r²SCAN predicts that monoclinic BeGeF4 (P21, no. 4) has a heat of formation of -2.8 eV atom⁻¹. r2SCAN+rVV10 gives KF2 (I4/mmm) a heat of formation of -2.1 eV atom⁻¹. HSE06 predicts that triclinic Tl2SiSe3 (P-1, no. 2) has a calculated band-gap energy of 2.0 eV. In experiments on Tl2SiSe3 (phase not stated), the band gap is 2.1 eV. PBE gives hexagonal ZrReSi (P-62m, no. 189) a majority-minus-minority spin polarisation of the current of 0.0 %. r2SCAN, quasi-harmonic to first order predicts that Sr2MnSi2O7 melilite has an average linear CTE at room temperature (r2SCAN) of 9.4 ppm/°C, an average linear thermal expansion coefficient from 300 to 1000 K calculated with r2SCAN of 10.6 ppm/°C, a thermodynamic Gruneisen parameter γ_th at room temperature from the r2SCAN meta-GGA of 1.21 and a (∂P/∂T)_V at room temperature (r2SCAN) of 2.52 MPa/K. r²SCAN gives tetragonal Nb3As2Se5 (P42/mnm, no. 136) a heat of formation of -0.8 eV atom⁻¹. HSE06 gives monoclinic SbAsP2 (Cm, no. 8) a calculated band-gap energy of 0.6 eV. r2SCAN+rVV10 gives rhombohedral platinum(IV) oxide (PtO2) (R-3m, no. 166) an effective mass of electrons of 0.96 mₑ. PBEsol predicts that orthorhombic BaNi2Si (Pmmn, no. 59) has a ratio of the largest to the smallest principal resistivity of 9.67, a phonon-limited electrical resistivity at room temperature in the lowest-resistivity direction of 12.96 μΩ cm, a square-wire resistivity ρ (w = 8 nm, T = 300 K) of 20.5 μΩ cm, a Drude transport lifetime τ_tr at room temperature of 18.5 fs, an unscreened plasma energy ħω_p calculated with the PBEsol functional of 3.60 eV and a resistivity due to phonon scattering at 77 K, calculated with Ziman's formula of 3.40 μΩ cm. a relaxation time of 10 fs in r2SCAN with spin-orbit coupling gives rhombohedral Ag2YBiS4 (R-3m, no. 166) (temperature: 300, doping: 20) a (S²σ)_max for electron doping (CRTA, τ = 10 fs, T = 300 K) of 2.9 μW/(cm K²) and a peak thermoelectric power factor (PF) for holes at room temperature with a constant relaxation time of 10 fs of 53.4 μW/(cm K²). r²SCAN predicts that hexagonal LuMn3BeSi (P-6m2, no. 187) has a magnetic moment per atom of 0.0 Bohr magnetons per atom. HSE06 gives tetragonal LiCaSiPN4 (I-4, no. 82) a calculated band-gap energy of 6.2 eV. r2SCAN+rVV10 predicts that hexagonal Ca2AgPI2 (P63/mmc, no. 194) has a V/N of 30 Å³ per atom. PBE predicts that trigonal Ca2Zr2S5 (P-3m1, no. 164) has a D_calc of 3.42 g/cm3, a formation energy with respect to competing phases of 126 meV per atom, an E_coh of 5.26 eV atom⁻¹ and a DOS(E_F) of 0.50 per eV per atom. r2SCAN+rVV10 predicts that tetragonal LiAlSn2As4 (I-4, no. 82) has a calculated band-gap energy of 1.0 eV. r2SCAN+D4 predicts that hexagonal iodine chloride (ICl) (P63/m, no. 176) has a magnetic moment per atom of 0.0 Bohr magnetons per atom. PBEsol predicts that Sr2Hg2SeS3 (Pm) has a V/N of 29 Å³ per atom. r²SCAN gives orthorhombic LiInSe (Aem2, no. 39) a largest principal effective mass of holes of 0.84 mₑ, a VB1–VB2 splitting at the VBM of 1.08 eV, a minimum CB to CB+1 separation ΔE_min around the CBM of 0.61 eV, a minimum VB1–VB2 splitting over states near the VBM of 0.88 eV and a mean effective mass m* of the heavier charge carrier of 0.42 mₑ. r²SCAN gives orthorhombic Li2HgOF2 (Cmc21, no. 36) a D_calc of 5.57 g/cm3, a formation energy with respect to competing phases of 113 meV per atom and an E_coh of 3.50 eV atom⁻¹. r²SCAN gives TiNbMo4 (P4/mmm) a minimum over directions of the r2SCAN phonon-limited resistivity ρ at room temperature of 5.79 μΩ cm, a maximum-to-minimum directional resistivity ratio from the r²SCAN functional of 1.98, an electrical resistivity due to phonon scattering at 77 K, calculated with Ziman's formula and the r2SCAN functional of 0.75 μΩ cm, a r2SCAN relative temperature coefficient of the electron-phonon resistivity, d(ln ρ)/dT, at room temperature of 0.383 % per K, a Drude relaxation time at room temperature (r2SCAN) of 16.8 fs and an intraband plasma energy at the r2SCAN level of 6.47 eV. r²SCAN predicts that tetragonal MoZnGa2 (I4/mmm, no. 139) has a heat of formation of -0.2 eV atom⁻¹. HSE06 predicts that orthorhombic antimony sulfide bromide (SbSBr) (Pmmn, no. 59) has a calculated band-gap energy of 1.0 eV. In experiments on SbSBr (Pnma), the band gap is 2.2 eV (single crystal, photoconductivity spectrum). HSE06+D3 predicts that rhombohedral Mg2TeI2 (R-3m, no. 166) has a calculated band-gap energy of 2.4 eV. r2SCAN, from the optical spectrum predicts that orthorhombic Y3Ru2Ge3 (Cmcm, no. 63) (wavelength: 633, thickness: 10) has a ħω_p (Drude) of 2.20 eV.